{"formula": "bare Ni(111)", "case": "ordered monolayer of the sulfonic acid C4H10O3S (R-SO3H → RSO3* + ½ H2, R = butyl), 3.21 molecules per nm², 1 per cell", "xc": "r2SCAN+rVV10 on rev-vdW-DF2 geometries", "remark": "not checked against measurements; uncertain by about 0.2 μB", "spin moment of the ferromagnetic slab after coating minus that before [μB per molecule]": 0.3}